Computed values

1. orthorhombic Bi₂NaSb₂Sc (space group #38): GGA-PBE density of states within about 0.4 eV of the Fermi level 0.435 states/eV per atom
2. trigonal BCMo₄P₂ (space group #164), Cl on the P site, 1 in 8: GGA-PBE density of states within about 0.4 eV of the Fermi level 0.631 states/eV per atom
3. CuMnSb (space group I-4m2), neutral Mn vacancy, 24-atom cell: GGA-PBEsol density of states within about 0.4 eV of the Fermi level 0.361 states/eV per atom, spin polarisation near the Fermi level -0.77 %, net spin moment of the cell 4.269 μB, largest spin moment on one atom 3.768 μB
4. hcp Cu (space group P63/mmc), neutral H interstitial, 36-atom cell: LDA (VWN) density of states within about 0.4 eV of the Fermi level 0.312 states/eV per atom
5. hP12-tungsten diboride: GGA-PBE density of states within about 0.4 eV of the Fermi level 0.274 states/eV per atom
6. trigonal CNNbV (space group #156), Pb on the Nb site, 11.1% Pb: GGA-PBEsol density of states within about 0.4 eV of the Fermi level 0.476 states/eV per atom
7. orthorhombic CNNbTa (space group #25), neutral O at an interstitial site, 32-atom cell: r²SCAN+D3(BJ) density of states within about 0.4 eV of the Fermi level 0.426 states/eV per atom
8. monoclinic AsRhSe₃ (space group #12): rev-vdW-DF2 density of states within about 0.4 eV of the Fermi level 0.175 states/eV per atom
9. cubic elemental cerium (space group #225): GGA-PBEsol density of states within about 0.4 eV of the Fermi level 2.751 states/eV per atom
10. hexagonal MoNbS₂Se₂ (space group #187): GFN1-xTB (tight binding) density of states within about 0.4 eV of the Fermi level 0.535 states/eV per atom
11. trigonal HfN₃Zr₂ (space group #164), Nb on the Zr site (site 1 of 2), 8.33% Nb: revPBE density of states within about 0.4 eV of the Fermi level 0.274 states/eV per atom
12. NbSnS2Se2 (space group P2/m), P substituting for S, 1 in 8: PBE+D3(BJ) density of states within about 0.4 eV of the Fermi level 0.352 states/eV per atom
13. orthorhombic NbO₈Ti₃ (space group #65), N on the O site (site 2 of 3), 6.25% N: GFN1-xTB (tight binding) density of states within about 0.4 eV of the Fermi level 0.513 states/eV per atom
14. rhombohedral molybdenum diboride: SCAN density of states within about 0.4 eV of the Fermi level 0.276 states/eV per atom
15. B2 ScAl (space group Pm-3m), In substituting for Al, 1 in 16: r²SCAN density of states within about 0.4 eV of the Fermi level 0.468 states/eV per atom
16. rhombohedral BiNa₆Tl (space group #166): DFT-LDA density of states within about 0.4 eV of the Fermi level 0.382 states/eV per atom
17. TaNb3Se8 (space group P2/m), V substituting for Nb (site 1 of 2), 1 in 6: r²SCAN density of states within about 0.4 eV of the Fermi level 0.490 states/eV per atom, spin polarisation near the Fermi level 33.71 %, net spin moment of the cell 5.728 μB, largest spin moment on one atom 2.022 μB
18. ZrNb3C4 (space group R-3m), neutral Nb vacancy (site 2 of 2), 32-atom cell: GGA-PBEsol density of states within about 0.4 eV of the Fermi level 0.290 states/eV per atom
19. ZrVN2 (space group P-3m1), Ti substituting for Zr, under -4.5% of biaxial strain in the (0001) plane (on the ordered crystal's own axes), 1 in 9: r²SCAN density of states within about 0.4 eV of the Fermi level 0.529 states/eV per atom
20. orthorhombic B₄C₂La (space group #38): GGA-PBE (remark: doubtful: the average over energy may be far from the value at the Fermi level itself, and can even change the other way) density of states within about 0.4 eV of the Fermi level 0.206 states/eV per atom
21. LaFeSi (space group P4/nmm): r²SCAN (remark: doubtful) density of states within about 0.4 eV of the Fermi level 0.764 states/eV per atom
22. tetragonal Al₈Cu₂RhTi (space group #89): r²SCAN density of states within about 0.4 eV of the Fermi level 0.453 states/eV per atom
23. trigonal N₃Ti₂Zr (space group #164): PW91 density of states within about 0.4 eV of the Fermi level 0.378 states/eV per atom
24. tetragonal As₂Pd₂Sr (space group #139): GGA-PBE density of states within about 0.4 eV of the Fermi level 0.435 states/eV per atom